PET-OMAD-S+D3(BJ) (machine-learned potential) predicts that beryllium mercury zinc sulfide (BeHgZn₂S₄) (R3m) (-0.75% uniaxial strain along [1-100]) has a strain energy of 0.250 meV atom⁻¹ and a uniaxial stress σ (positive in tension) of -0.569 GPa.

HSE06 hybrid DFT predicts that In₇As₂Sb₅ (R3m) (+1.5% uniaxial strain along [11-20]) has a strain energy of 1.638 meV atom⁻¹ and a uniaxial stress σ (positive in tension) of 1.032 GPa.

DFT (PBEsol) gives potassium strontium rhodium fluoride (KSrRhF₆) (P312) (+1.5% biaxial strain in the (11-20) plane) a strain energy of 1.332 meV atom⁻¹ and an average in-plane stress (tensile positive) of 0.865 GPa.

DFT (PBEsol) predicts that α-zinc pyrovanadate (+1.5% shear strain between [010] and [100]) has a strain energy of 0.220 meV atom⁻¹ and a shearing stress of 0.355 GPa.

rVV10 predicts that alpha-SnO (P4/nmm) (-2% uniaxial strain along [110]) has a strain energy of 3.652 meV atom⁻¹ and a uniaxial stress σ (positive in tension) of -3.146 GPa.

PET-OMAD-S (machine-learned potential) gives Nb (Fddd) (+0.75% biaxial strain in the (010) plane) a strain energy of 1.050 meV atom⁻¹ and an average in-plane stress (tensile positive) of 1.208 GPa.

DFT (PBEsol) predicts that Cu₂ZnSiSSe₃ (Cm) (+1.6% biaxial strain in the (001) plane, other dimensions held) has a strain energy of 5.150 meV atom⁻¹ and an average in-plane stress (tensile positive) of 2.502 GPa.

HSE06+D3 predicts that TeSe₂ (C2) (-3% uniaxial strain along [010]) has a strain energy of 1.255 meV atom⁻¹ and a uniaxial stress σ (positive in tension) of -0.396 GPa.

BEEF-vdW gives barium indium oxide (Ba₃In₂O₆) (I4/mmm) (+3% shear strain between [110] and [001]) a strain energy of 1.897 meV atom⁻¹ and a shearing stress of 1.116 GPa.

MACE-MPA-0 (machine-learned potential) predicts that strontium scandate (Ama2) (+1% biaxial strain in the (010) plane) has a strain energy of 0.990 meV atom⁻¹ and an average in-plane stress (tensile positive) of 0.900 GPa.

PET-OMAD-S (machine-learned potential) gives ordered CdSe₀.₂₅Te₀.₇₅ (Pm) (-1.5% biaxial strain in the (001) plane, other dimensions held) a strain energy of 4.495 meV atom⁻¹ and an average in-plane stress (tensile positive) of -1.523 GPa.

r2SCAN meta-GGA predicts that aluminum(III) oxide (R3m) (-1.2% biaxial strain in the (10-10) plane) has a strain energy of 3.413 meV atom⁻¹ and an average in-plane stress (tensile positive) of -4.763 GPa.